Calculated properties

formula	space group	method	energy of formation [eV/atom]	observed
Ce4C2Cl5	Immm	r²SCAN+rVV10	-1.94	-
orthorhombic Al2CdTiZr3	No. 47	r²SCAN	-0.35	-
monoclinic ScKBr4	No. 13	r²SCAN	-1.96	-
β-MoMgO4	-	r²SCAN+rVV10	-2.51	formation enthalpy -1400.4 kJ/mol (monoclinic, 298 K)
rhombohedral LuI3	No. 148	HSE06+D3	-1.53	formation enthalpy -548 kJ/mol, or -1.42 eV/atom (298 K)
cubic Sc2Rb3Cs3Cl12	No. 230	r²SCAN+rVV10	-2.37	-
trigonal Cu3RbS2	No. 164	PBE	-0.54	-
rhombohedral GdRbSe2	No. 166	PBE	-1.75	-
tetragonal SnLi4S4	No. 121	r²SCAN	-1.13	-
monoclinic Au2BaSe2	No. 12	r²SCAN	-0.98	-
Mg2Nb2C	P-3m1	r²SCAN	-0.29	-
cubic RbBrCl2	No. 205	r²SCAN	-1.23	RbBrCl2 (phase not stated): formation enthalpy -116.2 kcal/mol, or -1.26 eV/atom (298 K)
tetragonal BaLiSF	No. 129	r²SCAN	-2.76	-
tetragonal Ni9Se2S6	No. 139	PBE	-0.36	-
rhombohedral Sn3Rb4Br12	No. 148	r²SCAN+rVV10	-1.32	-
hexagonal FeO2H	No. 194	r²SCAN+rVV10	-1.39	FeO2H (α, Pnma): formation enthalpy -559.8 kJ/mol (298 K)